Computed values

Calculations on the reaction Hf(NMe2)4 → C8H23HfN4* + H* (by C-H scission; Hf(NMe2)4 = tetrakis(dimethylamido)hafnium) at a full inhibitor layer of butylamine (bound by BuNH2 → C4H10N* + ½ H2; 6.1 per nm²) on bare Cu(111) surface (1.48 nm² supercell, gas pressure 10 Pa) with transition-state theory on optB88-vdW//r²SCAN+rVV10 (remark: not checked against measurements; a surface atom is drawn up, over an unknown barrier; from a constrained structure, not a true saddle; the final products' energy is unknown; with estimated vibrations) yield a log10 of the net rate per site in s⁻¹, ignoring competing reactions (150 °C) of -49.0, a log10 of the net rate per site in s⁻¹, ignoring competing reactions (250 °C) of -40.7 and a log10 of the net rate per site in s⁻¹, ignoring competing reactions (350 °C) of -35.0.